Crystal & Space group & Case & Functional & Remark & Result \\
\hline
Hg2Zn4TeSSe4 & C2 & - & r²SCAN & - & average electron effective mass 0.08 m₀ \\
AgCu2AlS4 & I-42m & - & r²SCAN & doubtful: two programs disagree under PBEsol & unit-cell parameter c 10.39 Å; average distance from the Al site to its 4 nearest neighbors 2.259 Å \\
cesium thallium barium bromide CsTlBa$_2$Br$_6$ & R3 & - & r²SCAN-L & - & average electron effective mass 1.12 m₀ \\
Pb$_2$Si$_3$C$_4$Ge & R3m & P = 6 GPa & r²SCAN & - & softest optical mode frequency at q = 0 (negative if unstable) 46.47 1/cm \\
Zn$_2$Mg$_2$S$_3$Te & Amm2 & ε = -3.6% along [010], all other strain components zero & r²SCAN & - & mean nearest-neighbour distance 2.396 Å; minimum first-shell coordination distance d$_{min}$ of Zn 2.338 Å; distance from Zn to its farthest first-shell neighbor 2.554 Å \\
intermetallic BaNi$_3$ & R$\bar{3}$m & - & PET-OMat-S (machine-learned potential) & - & bulk modulus K 67 GPa \\
TaZr$_3$C$_2$N$_2$ & R$\bar{3}$m & (0001) plane strained biaxially by -3% & r²SCAN & - & lattice parameter along the a axis 3.144 Å; unit-cell parameter c 32.44 Å; crystallographic density D$_x$ 9.089 g cm⁻³; mean nearest-neighbour distance 2.250 Å; minimum first-shell coordination distance d$_{min}$ of C 2.221 Å; distance from C to its farthest first-shell neighbor 2.277 Å \\
strontium magnesium antimonide Sr$_2$MgSb$_2$ & Cmc2$_1$ & - & GGA-PBEsol & doubtful & static dielectric constant 16.3 \\
Y6WO12 & R-3 & - & mBJ & - & calculated band-gap energy 3.96 eV \\
AgYSeS & P3m1 & (0001) plane strained biaxially by -0.5% & r²SCAN & - & atomic volume 24.7 A^3/atom \\
cobalt aluminum silicide Co$_2$AlSi$_2$ & P$\bar{3}$m1 & (0001) plane strained biaxially by +2% & MS-PBEl & - & atomic volume 12.5 A^3/atom \\
RhP (rhodium monophosphide) & Pnma & - & rMGGAC & - & D(E) averaged from about 0.2 eV below to about 0.2 eV above E$_F$ 0.398 states/eV per atom \\
magnesium copper nickel carbide MgCuNi$_2$C & P4/mmm & - & r²SCAN & - & D(E) averaged from about 0.2 eV below to about 0.2 eV above E$_F$ 0.506 states/eV per atom; G$_{VRH}$ 70.63 GPa; modulus of elasticity (Hill average) 186.5 GPa; elastic tensor component C$_{11}$ 341.5 GPa; elastic tensor component C$_{12}$ 110.8 GPa; elastic tensor component C$_{13}$ 89.32 GPa \\
strontium platinum silicide SrPt$_3$Si$_2$ & P6/mmm & - & HSEsol+SOC & - & atomic volume 16.9 A^3/atom \\
hafnium titanium platinum antimonide HfTi$_2$Pt$_4$Sb$_4$ & I$\bar{4}$2m & - & r²SCAN & doubtful & hole effective mass (harmonic mean over directions) 1.005 m₀ \\
intermetallic SrPd$_3$Au$_2$ & P6/mmm & - & HISS & - & calculated band-gap energy 0.00 eV \\
Sn2Pb2S2TeSe & Pm & +2.4% uniaxial strain along [100], other dimensions held & rVV10 & - & calculated band-gap energy 0.63 eV \\
magnesium cadmium zinc oxide MgCdZnO$_3$ & P3m1 & P = 5 GPa & PBEsol0 & - & calculated lowest direct band-gap energy E$_{dir}$ 2.647 eV \\
intermetallic MgInZr$_8$Cu$_2$ & I4/mmm & - & r²SCAN & - & crystallographic density D$_x$ 6.560 g cm⁻³; mean nearest-neighbour distance 3.001 Å; lattice parameter along the a axis 4.487 Å; unit-cell parameter c 25.05 Å; average distance from Mg to its 12 nearest neighbors 3.198 Å; average distance from In to its 12 nearest neighbors 3.198 Å \\
intermetallic LaIn & Cmcm & - & SG4 & - & D(E) averaged from about 0.2 eV below to about 0.2 eV above E$_F$ 1.278 states/eV per atom; average Fermi velocity 2.025 10⁵ m/s \\
intermetallic La$_2$ZnAl$_3$ & R$\bar{3}$m & - & HSE & - & E$_f$ -0.52 eV/atom \\
SiW & P4/nmm & - & HSE & - & atomic volume 13.9 A^3/atom \\
Ag$_2$Na$_4$PSb & Amm2 & - & PET-OMat-S (machine-learned potential) & - & atomic volume 24.6 A^3/atom \\
tin titanium fluoride SnTiF$_6$ & Fm$\bar{3}$m & - & GGA-PBEsol & - & bulk modulus K 58 GPa \\
intermetallic Cu$_3$Sn$_4$ & C2/m & - & GGA-PBEsol & - & E$_f$ -0.03 eV/atom \\
rock-salt barium monotelluride & - & P = 1 GPa & GW (G0W0 from PBE) & - & calculated band-gap energy 2.39 eV \\
NbTaSrCaBa$_2$O$_9$ & P3m1 & - & HSE06+BSE & - & binding energy of the first direct exciton 0.802 eV; lowest bright exciton energy 4.155 eV; refractive index at λ = 589 nm from the Bethe–Salpeter equation 2.160 \\
intermetallic MgTiRhTl & F$\bar{4}$3m & - & r²SCAN & - & E$_f$ -0.22 eV/atom \\
K$_2$CsOI & P4/mmm & - & TM & doubtful: the cell and its end members may not have kept one structure & formation energy referenced to the Pm$\bar{3}$m phases of K$_3$OI and Cs$_3$OI 28.72 meV per atom \\
Ti2WB6 & R-3m & - & r²SCAN & - & D(E) averaged from about 0.2 eV below to about 0.2 eV above E$_F$ 0.252 states/eV per atom \\
francium silver fluoride FrAgF$_5$ & C2/m & (010) plane strained biaxially by +1% & GGA-PBEsol & - & D(E) averaged from about 0.2 eV below to about 0.2 eV above E$_F$ 0.073 states/eV per atom; strain energy 0.391 meV per atom; mean in-plane stress σ$_∥$ (positive = tensile) 0.327 GPa \\
barium lanthanum telluride BaLaTe$_2$ & R$\bar{3}$m & (0001) plane strained biaxially by +1% & r²SCAN & - & atomic volume 38.7 A^3/atom \\